First-principles data

At the LDA level, the (110) surface of CsMoO3 (space group P21/m) (8.0 Å film) shows a magnetization M of 0.20 μB per atom.

At the PBEsol level, the (110) surface plane of VCr2Mn (space group F-43m) (4.0 Å thick layer) (remark: doubtful) shows a magnetization M of 0.20 μB per atom.

According to PBEsol+SOC, the (111) surface of Co (space group Fm-3m) (6.0 Å film) has a magnetization M of 1.65 μB per atom.

According to PBEsol, ZrMn6AlIn4Sn (space group P-6m2) has a magnetization M of 0.98 μB per atom.

According to PBEsol, the (110) surface of WFe5Al4 (space group P4/mmm) (8.1 Å film) has a magnetization M of 0.44 μB per atom.

According to PBEsol, HfZrMn3Ge4 (space group Fmm2) has a magnetization M of 0.55 μB per atom.

According to r2SCAN, the (100) surface plane of Co2Pt2Ni7 (space group C2/m) (11.4 Å thick layer) has a magnetization M of 0.92 μB per atom.

According to BEEF-vdW, FeTi2Si2 (space group P4/mbm) has a magnetization M of 0.32 μB per atom.

According to r²SCAN+rVV10, Co3Cu2 (space group R-3m) has a magnetization M of 1.06 μB per atom.

At the HSE06 level, the (100) surface plane of B19 TiAu (9.2 Å thick layer) shows a magnetization M of 0.77 μB per atom.

According to PBEsol, the (101) surface plane of Cr2CoB2 (space group P4/mbm) (6.5 Å thick layer) (remark: doubtful) has a magnetization M of 0.07 μB per atom.

According to LDA, the (110) surface plane of MnCu3Al4 (space group P4/mmm) (10.3 Å thick layer) has a magnetization M of 0.37 μB per atom.

At the HSE06 level, the (0001) surface plane of Fe2Ni7 (space group P-31m) (18.1 Å thick layer) (remark: doubtful: the cells may be in different spin or electronic states, so their differences needn't come from the stated change) shows a magnetization M of 1.33 μB per atom.

According to HSE06, a (10-10) surface slab of Fe3Sn (approximately 9 Å thick, with Ga on the outermost Sn sites) has a magnetization M of 2.10 μB per atom.

At the PBEsol level, Mn2ZnC (space group R3m) shows a magnetization M of 0.89 μB per atom.

At the PBEsol+SOC level, KRbCoF6 (space group F-43m) shows a magnetization M of 0.11 μB per atom.

At the r2SCAN level, the (100) surface of Ir2NiO6 (space group P42/mnm) (8.9 Å film) shows a magnetization M of 0.31 μB per atom.

According to HSE06, the (11-20) surface plane of Co2PtNiCu4 (space group P3m1) (5.1 Å thick layer) has a magnetization M of 0.61 μB per atom.

At the r2SCAN level, FePd2Cu (space group I4/mmm) shows a magnetization M of 0.98 μB per atom.

According to AM05, Mn5PtC2 (space group Immm) has a magnetization M of 1.18 μB per atom.

At the r2SCAN level, Nb2TiVS2O6 (space group Amm2) shows a magnetization M of 0.17 μB per atom.

According to r2SCAN, RuPd2Pt6 (space group Immm) (remark: doubtful) has a magnetization M of 0.00 μB per atom.

At the AM05 level, Hf2NiAg3 (space group P4mm) shows a magnetization M of 0.00 μB per atom.

At the PBEsol level, FrVTe2 (space group C2/c) shows a magnetization M of 0.12 μB per atom.

At the LDA level, the (110) surface plane of RuFeRhGa (space group F-43m) (8.4 Å thick layer) shows a magnetization M of 0.88 μB per atom.

According to r2SCAN, the (11-20) surface of Mn4AlC2As (space group P-6m2) (5.8 Å film) has a magnetization M of 1.39 μB per atom.

According to HSE12s, Ta2Nb3Fe (space group Cm) has a magnetization M of 0.21 μB per atom.

At the PBEsol level, Pu2Zn3Ga (space group R-3m) shows a magnetization M of 1.79 μB per atom.

At the PBEsol level, the (010) surface plane of LaMoO4 (space group C2/c) (5.7 Å thick layer) shows a magnetization M of 0.17 μB per atom.

At the HSE06+D3(BJ) level, a 2D sheet of HfVSe3Te (space group Cm) (2-layer stack) shows a magnetization M of 0.25 μB per atom.

At the N12 level, the (100) surface of Pt2Pd2Ni5 (space group C2/m) (5.2 Å film) shows a magnetization M of 0.47 μB per atom.

According to HSE06, the (100) surface plane of GdCuS2 (space group P21/c) (12.5 Å thick layer) has a magnetization M of 1.75 μB per atom.